Computed values

* CrHfTiO₆ (space group P4₂nm): r2SCAN+U DOS effective mass md* of the conduction band 6.5 m_e, effective density of states in the conduction band at 300 K 4.2e+20 cm⁻³, energy difference from the first conduction band to the next with the same spin 0.00 eV, absolute energy difference between the majority- and minority-spin conduction band edges 1.71 eV, hole effective mass 1.9 m_e, valence-band density-of-states effective mass 1.5 m_e
* FeCl₂F₂ (space group Cmmm): r2SCAN+U+rVV10 DOS effective mass md* of the conduction band 7.4 m_e, effective density of states in the conduction band at 300 K 5.1e+20 cm⁻³, energy difference from the first conduction band to the next with the same spin 0.13 eV, hole effective mass 0.44 m_e, valence-band density-of-states effective mass 6.4 m_e, valence-band effective DOS at 300 K 4e+20 cm⁻³
* Ca₂LaVN₄ (space group Pmn2₁): DFT-r2SCAN DOS effective mass md* of the conduction band 1.4 m_e, effective density of states in the conduction band at 300 K 4e+19 cm⁻³, CB1–CB2 separation 0.28 eV, hole effective mass 1.9 m_e, valence-band density-of-states effective mass 2.3 m_e, valence-band effective DOS at 300 K 8.8e+19 cm⁻³
* Ba6N2Te3 (space group R-3c): r2SCAN+rVV10 DOS effective mass md* of the conduction band 2.6 m_e, effective density of states in the conduction band at 300 K 1e+20 cm⁻³, CB1–CB2 separation 0.00 eV, hole effective mass 1.9 m_e, valence-band density-of-states effective mass 2.7 m_e, valence-band effective DOS at 300 K 1.1e+20 cm⁻³
* KSbSe2 (space group P-1): r2SCAN+rVV10 DOS effective mass md* of the conduction band 2.0 m_e, effective density of states in the conduction band at 300 K 7.1e+19 cm⁻³, CB1–CB2 separation 0.05 eV, hole effective mass 2.8 m_e, valence-band density-of-states effective mass 6.4 m_e, valence-band effective DOS at 300 K 4e+20 cm⁻³
* Na₂SrI₂Br₂ (space group C2/m): r2SCAN+rVV10 DOS effective mass md* of the conduction band 0.33 m_e, effective density of states in the conduction band at 300 K 4.7e+18 cm⁻³, CB1–CB2 separation 0.40 eV, hole effective mass 1.4 m_e, valence-band density-of-states effective mass 4.0 m_e, valence-band effective DOS at 300 K 2e+20 cm⁻³
* FrAg₃S₂ (space group P3̄m1): r2SCAN+rVV10 DOS effective mass md* of the conduction band 1.7 m_e, effective density of states in the conduction band at 300 K 5.8e+19 cm⁻³, CB1–CB2 separation 0.32 eV, hole effective mass 0.73 m_e, valence-band density-of-states effective mass 1.2 m_e, valence-band effective DOS at 300 K 3.2e+19 cm⁻³
* TiI₂Cl (space group Amm2): r2SCAN+U+rVV10 DOS effective mass md* of the conduction band 11 m_e, effective density of states in the conduction band at 300 K 9e+20 cm⁻³, energy difference from the first conduction band to the next with the same spin 0.00 eV, hole effective mass 3.5 m_e, valence-band density-of-states effective mass 4.8 m_e, valence-band effective DOS at 300 K 2.6e+20 cm⁻³
* K₂Np₃SnS₈ (space group R3m): r2SCAN+rVV10 DOS effective mass md* of the conduction band 12 m_e, effective density of states in the conduction band at 300 K 1e+21 cm⁻³, energy difference from the first conduction band to the next with the same spin 0.03 eV, hole effective mass 7.1 m_e, valence-band density-of-states effective mass 5.1 m_e, valence-band effective DOS at 300 K 2.9e+20 cm⁻³
* cubic potassium metaantimonate: DFT-r2SCAN DOS effective mass md* of the conduction band 0.38 m_e, effective density of states in the conduction band at 300 K 6e+18 cm⁻³, CB1–CB2 separation 1.58 eV, hole effective mass 12 m_e, valence-band density-of-states effective mass 5.9 m_e, valence-band effective DOS at 300 K 3.6e+20 cm⁻³
* Rb3YTa2O8 (space group P-3m1): DFT-r2SCAN DOS effective mass md* of the conduction band 0.50 m_e, effective density of states in the conduction band at 300 K 8.8e+18 cm⁻³, CB1–CB2 separation 0.17 eV, hole effective mass 4.5 m_e, valence-band density-of-states effective mass 9.5 m_e, valence-band effective DOS at 300 K 7.3e+20 cm⁻³
* delafossite silver chromium dioxide (space group R3̄m): r2SCAN+U DOS effective mass md* of the conduction band 1.2 m_e, effective density of states in the conduction band at 300 K 3.3e+19 cm⁻³, energy difference from the first conduction band to the next with the same spin 0.64 eV, hole effective mass 4.3 m_e, valence-band density-of-states effective mass 14 m_e, valence-band effective DOS at 300 K 1.3e+21 cm⁻³